Simulation summary

formula; space group; system; functional; remark; result
zinc-blende GeSi; F-43m; interstitial Fe, ordered model, neutral, 2 unpaired electrons, 1e20 defects/cm³; r2SCAN + T-matrix and Boltzmann transport; "this method missed its lab check; leaves out scattering by the defect's spin or reorientation; the real, disordered material conducts heat much less well"; "mean phonon-defect scattering rate from the force-constant change alone (0.5 THz) 0.0011 ns⁻¹; mean phonon-defect scattering rate from the force-constant change alone (1 THz) 0.021 ns⁻¹; mean phonon-defect scattering rate from the force-constant change alone (1.5 THz) 0.16 ns⁻¹; mean phonon-defect scattering rate from the force-constant change alone (2 THz) 1.1 ns⁻¹; mean phonon-defect scattering rate from the force-constant change alone (3 THz) 24 ns⁻¹; mean phonon-defect scattering rate from the force-constant change alone (4 THz) 22 ns⁻¹"
magnesia (MgO); -; Ce at the Mg position, defect charge +2, concentration 1e20 cm⁻³, carrier-phonon scattering not included; PBEsol (partly with r2SCAN force constants) + T-matrix and Boltzmann transport; "the same calculation in r2SCAN missed its lab check on dopants that give free carriers; the defect's scattering is probably a little low"; "mean phonon-defect scattering rate from the force-constant change alone (2 THz) 0.34 ns⁻¹; mean phonon-defect scattering rate from the force-constant change alone (3 THz) 2.0 ns⁻¹; mean phonon-defect scattering rate from the force-constant change alone (4 THz) 7.0 ns⁻¹; mean phonon-defect scattering rate from the force-constant change alone (6 THz) 58 ns⁻¹; mean phonon-defect scattering rate from the force-constant change alone (8 THz) 140 ns⁻¹; mean phonon-defect scattering rate from the force-constant change alone (12 THz) 240 ns⁻¹"
silicon (Si); -; Mg interstitial, defect charge +2, concentration 1e20 cm⁻³, carrier-phonon scattering not included; PBEsol (partly with r2SCAN force constants) + T-matrix and Boltzmann transport; the same calculation in r2SCAN missed its lab check on dopants that give free carriers; "mean phonon-defect scattering rate from the force-constant change alone (1 THz) 0.018 ns⁻¹; mean phonon-defect scattering rate from the force-constant change alone (1.5 THz) 0.11 ns⁻¹; mean phonon-defect scattering rate from the force-constant change alone (2 THz) 0.42 ns⁻¹; mean phonon-defect scattering rate from the force-constant change alone (3 THz) 11 ns⁻¹; mean phonon-defect scattering rate from the force-constant change alone (4 THz) 53 ns⁻¹; mean phonon-defect scattering rate from the force-constant change alone (6 THz) 130 ns⁻¹"
indium(III) phosphide (InP); -; S at the P position, defect charge +1, concentration 1e20 cm⁻³, carrier-phonon scattering not included; r2SCAN + T-matrix and Boltzmann transport; "this method missed its lab check on dopants that give free carriers; the defect's scattering is probably a little low"; "mean phonon-defect scattering rate from the force-constant change alone (0.5 THz) 0.0034 ns⁻¹; mean phonon-defect scattering rate from the force-constant change alone (1 THz) 0.11 ns⁻¹; mean phonon-defect scattering rate from the force-constant change alone (1.5 THz) 2.6 ns⁻¹; mean phonon-defect scattering rate from the force-constant change alone (2 THz) 12 ns⁻¹; mean phonon-defect scattering rate from the force-constant change alone (3 THz) 3.6 ns⁻¹"